DFT results

transition-state theory with Eckart tunneling on PW6B95-D3(BJ)//ωB97X-D3(BJ) run on gas-phase ligand exchange between RhCl(CO)2 and AlH(CH3)2 to form RhH(CO)2 and Al(CH3)2Cl (remark: not checked against measurements; in ωB97M-V at 300 °C it's limited by collisions, so only an upper bound; overstated, as the saddle lies below the reactants; the pair may be trapped as a complex) finished: common logarithm of the high-pressure limiting rate coefficient in cm³ molecule⁻¹ s⁻¹ at 100 °C = -9.5, common logarithm of the high-pressure limiting rate coefficient in cm³ molecule⁻¹ s⁻¹ at 200 °C = -9.4, common logarithm of the high-pressure limiting rate coefficient in cm³ molecule⁻¹ s⁻¹ at 300 °C = -9.4, common logarithm of the high-pressure limiting rate coefficient in cm³ molecule⁻¹ s⁻¹ at 400 °C = -9.4
GGA-PBEsol run on yttrium and silicon co-doped monoclinic HfO2 (P21/c) on 12.5% and 6.25% of cation sites respectively, with 3.12% of O sites vacant for charge compensation, stress-free, Hf26Y4Si2O62 SQS supercell, one configuration (remark: not checked against measurements) finished: min(apc, bpc, cpc) = 5.182 Å, pseudocubic lattice parameter bpc, with apc ≤ bpc ≤ cpc = 5.191 Å, longest pseudocubic lattice constant = 5.276 Å
RPBE run on Ru, Si-vacancy complex (Si_Ru–V_Ru), at the global minimum of its migration energy profile (remark: a rival form or path lies close; the same calculation in PBEsol missed its lab check) finished: relaxation volume ΔV_rel = -5.0 Å³
GGA-PBEsol run on AlN(10-10) with 1 ML NH2 atop surface Al and 1 ML H atop surface N (one per site), band of the rock of NH2 bonded to Al (mixed with the Al-N stretch of NH2 bonded to Al; motion of the slab's own bonds; 4 modes per cell) at the reacting site before the step N-H* + Hf(NEtMe)4 → N-Hf(NEtMe)3* + HNEtMe, cell area 0.9 nm² (remark: less sure, as it couples to atoms that were held) finished: intensity-weighted harmonic frequency ΣI_iω_i/ΣI_i = 732 1/cm
RPBE//r2SCAN+rVV10 run on HfF4 (100), reaction Hf* + 4 F* + 2 SiH4(g) → Hf vacancy + HfH2F2(g) + 2 SiH3F(g) at a top Hf atom (originally bonded to 6 F), 1.52 nm² surface cell (remark: r2SCAN+rVV10 missed its lab check on which materials etch) finished: energy change of the overall reaction per etched atom = 3.02 eV
r²SCAN run on MoN (Pnma), Si diffusing by the vacancy mechanism, substituting for Mo, with an Mo vacancy partner, cell setting b < c < a (remark: a structure wasn't relaxed in its final electronic state) finished: silicon Bader net charge in the minimum-energy state = 3.04 e, m_Si, lowest-energy state = 0.0 Bohr magnetons, defect-induced volume change upon relaxation, lowest-energy state = -3.3 Å³, shortest Si-N distance in the lowest-energy state = 1.67 Å
HSE06//r2SCAN+rVV10 run on initially unpassivated, dimerized germanium (100) in the buckled p(2×2) structure, after taking up 6.3 HF per nm² by adsorption, reaction HF(g) → HF(surface, split or whole), 1.28 nm² surface cell (remark: r2SCAN+rVV10 missed its lab check on metals; a rebuilt layer, which a real surface needn't reach) finished: coverage-averaged reaction energy, 0 → this coverage = -0.94 eV, average reaction energy from 4.7 per nm² to this coverage = -0.41 eV
r²SCAN run on Si, Sn-H pair (Sn_Si–H_i), charge +1, Cs symmetry, local vibrational mode: the highest of 2, mainly a stretch of Si-H (remark: rough, as the stretch pulls hard on its neighbours) finished: mode frequency (harmonic) = 2157 1/cm, harmonic wavenumber for a supercell of 64 lattice sites with single-k-point sampling = 2096 1/cm, harmonic frequency with the defect's H replaced by D = 1537 1/cm
r²SCAN run on monoclinic HfO2, F-Si pair (F_O–Si_Hf), charge +1, at a 3-fold site of O, C1 symmetry, atom: the defect's F, with 2 Hf, 1 O and 1 Si as neighbours finished: maximum eigenvalue of the atom's 3×3 on-site Hessian block (all other atoms frozen) = 10.1 eV/Å², on-site IFC (intermediate axis, other atoms fixed) = 8.64 eV/Å², on-site IFC (softest axis, other atoms fixed) = 3.30 eV/Å²
r2SCAN-D4/SMD//B3LYP-D4 run on the aqueous cleavage of the Si-O bond of Si(OSiH3)3-OH (a cluster model of SiO2) by F⁻, 3 further explicit waters, etchant at 1 mol/L, associative path (remark: this method missed its lab check) finished: G(reactant complex) − G(separated reactants) at 25 °C = 13.7 kJ mol⁻¹, relative Gibbs energy of TS1 (Si-F formation, 25 °C, separated reactants taken as zero) = 37.9 kJ mol⁻¹, ΔG of the adduct intermediate with respect to the separate reactants at 25 °C = 23.2 kJ mol⁻¹, ΔG‡ of the second TS (Si–O scission with H transfer, 25 °C) measured from the separated reactants = 78.9 kJ mol⁻¹, G_rel of the product complex (25 °C, reference: infinitely separated reactants) = 19.9 kJ mol⁻¹
rev-vdW-DF2 run on aluminum adlayer on aluminum-terminated Al3Ta(110), surface cell area 1.4 nm² (remark: lies above a mixture of thinner and denser layers in rev-vdW-DF2) finished: work function of the adsorbate-covered surface at 2.2 per nm² = 4.21 eV, mean Bader charge per adsorbate at 2.2 per nm² = 0.01 e, work function of the adsorbate-covered surface at 4.3 per nm² = 4.29 eV, mean Bader charge per adsorbate at 4.3 per nm² = 0.03 e, work function of the adsorbate-covered surface at 6.5 per nm² = 4.29 eV, mean Bader charge per adsorbate at 6.5 per nm² = 0.04 e
LAK on r2SCAN geometries run on a-InGaZnO4 at a low density of 5.24 g/cm³, O atom (bonded to 4 In; to 3 In without the defect; 3.99 Å from the defect) at interstitial H (charge -1; as a hydroxyl; nearest metals Ga at 2.5 Å, In at 2.6 Å, In at 2.8 Å, In at 2.8 Å and In at 3.1 Å) (remark: such values missed their lab check; a learned potential made the glass; metals trap two of the electrons, and in HSE06 such forms are almost never as stable as charge +1) finished: ¹⁷O quadrupole coupling constant (C_Q) = 3.48 MHz